{"compound": "Ag3FeF8", "space_group": "P1", "method": "r2SCAN+U", "energy separation to the next valence band of the same spin [eV]": 0.30}
{"compound": "orthorhombic CsFePO4·6H2O", "space_group": "Imm2", "method": "r2SCAN+U", "average spin moment ms per Fe site including the moments it induces [μ_B]": 4}